At the LDA level, FeCo3B4 [Cm] shows a calculated electronic band gap of 0.00 eV. In the lab, bulk HfO2 (phase not stated) shows a band gap of 5.9 eV. At the HSE12s level, a (1 0 0)-oriented surface of HfO$_{2}$ [Pmn2$_{1}$, no. 31] (5.1 Å film) shows a calculated electronic band gap of 4.31 eV.